Computed values

Crystal & Symmetry & Method & Magnetic moment [μB per atom] \\
\hline
aluminum molybdenum oxide (AlMo2O6) & P42/mnm, no. 136 & HSE06 & 0.0 \\
Sr2SeS & R-3m, no. 166 & r2SCAN+rVV10 & 0.0 \\